Computed values

We ran r2SCAN+U on MgNiGeO4 (space group No. 74) and found that its averaged Mg self-IFC is 196 N/m, its averaged Ni self-IFC is 224 N/m, its averaged Ge self-IFC is 528 N/m and its averaged O self-IFC is 252 N/m.

When Hg3SeS2 (space group No. 36) is calculated with r2SCAN + SOC (remark: The undoped crystal's own electrons and holes change the coefficient by 10 μV/K or more up to 10¹⁹ per cm³ at 300 K, up to 10²⁰ at 600 K and up to 10²⁰ at 900 K, and the second set's often at heavier doping and lower temperature too. Those values, of which some even have their sign reversed, hang on the gap, and on giving electrons and holes the same relaxation time. r2SCAN can close a real gap. HSE06 gives these bands a gap of 0.23 eV), the c-axis Seebeck coefficient α_c (undoped, T = 300 K) is -69 μV/K, the c-axis Seebeck coefficient α_c (undoped, T = 600 K) is -68 μV/K and the c-axis Seebeck coefficient α_c (undoped, T = 900 K) is -66 μV/K.

We ran HSE06 + SOC on free holes in IrSb3 (space group No. 204) and found that its peak relaxation-time-normalized power factor at 900 K with S at least 100 μV K⁻¹ in absolute value is 6.5 ×10¹⁰ W/(m K² s).

When conduction electrons in Ba3LaIrO6 (space group No. 167) is calculated with r2SCAN + SOC, the Seebeck coefficient at 900 K and a carrier concentration of 1e+18 cm⁻³ is -684 μV/K, the Seebeck coefficient at 900 K and a carrier concentration of 1e+19 cm⁻³ is -486 μV/K, the Seebeck coefficient at 900 K and a carrier concentration of 1e+20 cm⁻³ is -289 μV/K and the Seebeck coefficient at 900 K and a carrier concentration of 1e+21 cm⁻³ is -105 μV/K.

We ran r2SCAN+rVV10 and r2SCAN on BaTm2S4 (space group No. 62) and found that its average longitudinal optical (LO) phonon energy is 37 meV.

When free holes in HgIn4P4S (space group No. 160) is calculated with HSE06 + SOC, the Seebeck coefficient at 900 K and a carrier concentration of 1e+18 cm⁻³ is 649 μV/K, the Seebeck coefficient at 900 K and a carrier concentration of 1e+19 cm⁻³ is 454 μV/K, the Seebeck coefficient at 900 K and a carrier concentration of 1e+20 cm⁻³ is 266 μV/K and the Seebeck coefficient at 900 K and a carrier concentration of 1e+21 cm⁻³ is 116 μV/K.

We ran r2SCAN+rVV10 on KNdTe2 (space group No. 166) (at 300 K) and found that its median mean free path of heat carriers is 20 nm, its median speed of heat-carrying phonons is 1.4 km s⁻¹ and its median lifetime of the phonons responsible for heat conduction is 13 ps.

When Ag2InGaO4 (space group P-3m1) is calculated with r²SCAN, the root mean square atomic displacement (Ag, ∥ c, 298 K) is 0.073 Å, the rms vibrational amplitude of silver in a direction perpendicular to c at 298 K is 0.117 Å, the root mean square atomic displacement (In, ∥ c, 298 K) is 0.088 Å, the rms vibrational amplitude of indium in a direction perpendicular to c at 298 K is 0.065 Å, the root mean square atomic displacement (Ga, ∥ c, 298 K) is 0.080 Å and the rms vibrational amplitude of gallium in a direction perpendicular to c at 298 K is 0.072 Å.

We ran r2SCAN+U on AlCrSbO6 (space group No. 102) and found that its Al phonon band center is 392 1/cm, its Cr phonon band center is 344 1/cm, its Sb phonon band center is 235 1/cm and its O phonon band center is 496 1/cm.

When electrons in Ba2BiNbO6 (space group R-3) is calculated with r2SCAN + SOC, the highest power factor normalised by the relaxation time at 300 K is 9.6 ×10¹⁰ W/(m K² s), the highest power factor normalised by the relaxation time at 600 K is 28 ×10¹⁰ W/(m K² s) and the highest power factor normalised by the relaxation time at 900 K is 43 ×10¹⁰ W/(m K² s).

When conduction electrons in BaSeF6 (space group No. 166) is calculated with HSE06 + SOC, the Seebeck coefficient at 600 K and a carrier concentration of 1e+18 cm⁻³ is -780 μV/K, the Seebeck coefficient at 600 K and a carrier concentration of 1e+19 cm⁻³ is -582 μV/K, the Seebeck coefficient at 600 K and a carrier concentration of 1e+20 cm⁻³ is -384 μV/K and the Seebeck coefficient at 600 K and a carrier concentration of 1e+21 cm⁻³ is -191 μV/K.

We ran r2SCAN + SOC on FeSi-type PtAl (remark: The undoped crystal's own electrons and holes change the coefficient by 10 μV/K or more up to 10²¹ per cm³ at 300 K, up to 10²¹ at 600 K and up to 10²¹ at 900 K, and the second set's often at heavier doping and lower temperature too. Those values hang on the overlap, and on giving electrons and holes the same relaxation time. HSE06 gives these bands no gap) and found that its intrinsic thermopower at 300 K with a scattering rate proportional to the density of states is -32 μV/K, its intrinsic thermopower at 600 K with a scattering rate proportional to the density of states is -41 μV/K and its intrinsic thermopower at 900 K with a scattering rate proportional to the density of states is -47 μV/K.

We ran r²SCAN on Gd3Y13O24 (space group C2) and found that its root-mean-square displacement of oxygen atoms along a at 298 K is 0.075 Å, its b-axis RMS displacement of O at 298 K is 0.075 Å and its root mean square atomic displacement (O, ∥ c, 298 K) is 0.075 Å.

We ran r²SCAN on Ca2Ru2O7 (space group No. 46) (at 300 K) and found that its frequency at 50% cumulative lattice thermal conductivity is 51 1/cm and its frequency at 90% cumulative lattice thermal conductivity is 297 1/cm.

We ran r2SCAN+rVV10 on matlockite-type BaHBr and found that its Ba root mean square displacement (1D RMSD) at 298 K is 0.106 Å, its H root mean square displacement (1D RMSD) at 298 K is 0.168 Å and its Br root mean square displacement (1D RMSD) at 298 K is 0.123 Å.

We ran r2SCAN+U on BaV(SO4)2 (space group No. 148) (at 600 K) and found that its κ_L is 1.6 W/mK, its κ_lat without phonon-isotope scattering is 1.6 W/mK, its κ_L at 100 nm grain size is 1.4 W/mK, its lattice thermal diffusivity α_L is 0.59 mm²/s, its constant-volume heat capacity is 2.75 MJ/(m³ K) and its heat-capacity-weighted phonon–phonon linewidth in per cent of frequency is 5.1.